With PBEsol at r2SCAN's lattice, we obtain for a C–Bi defect pair (C_Si–Bi_Si) in diamond cubic elemental silicon (charge -1, Cs but nearly C3v symmetry, local vibrational mode: the highest of 2) a harmonic frequency calculated in the 64-atom host supercell with one k-point of 764 cm^-1.

Calculations on the band of the antisymmetric deformation of CH3 bonded to C (2 modes per cell) at the reacting site after the step O-H* + Ru(EtCp)(dmpd) → O-Ru(EtCp)* + Hdmpd (dmpd = 2,4-dimethylpentadienyl) on α-cristobalite SiO2(101) surface with 4.9 single silanol groups per nm² (cell covering 1.6 square nanometres) with rev-vdW-DF2 (remark: such values missed their lab check in r2SCAN+rVV10; the product may have lower forms) yield an intensity-weighted average harmonic wavenumber of 1453 cm^-1.